First-principles data

The (110) surface of Ba4P2O [Cmce] (13.0 Å film) was studied in vdW-DF-C09, where its electron affinity (EA) equals 0.40 eV. Within r2SCAN, a Cd substitutional on Ag (next to 6 Ag and 6 Co) in Ag3Co5 [P1] (on 1 of 12 sublattice sites) (remark: doubtful: it includes the strain energy of another functional's geometry) is found to have a substitution energy E_sub of -0.19 eV. BaPt2Ga2 [I4/mmm] was studied in HISS, where its electronic DOS in a window of about ±0.4 eV centered on the Fermi energy equals 0.437 states/eV per atom. Within MS1, a Sn substitutional on Si in LaMgRhSi2 [I-4m2] (on 1 of 10 sublattice sites) is found to have an electronic DOS in a window of about ±0.4 eV centered on the Fermi energy of 0.474 states/eV per atom.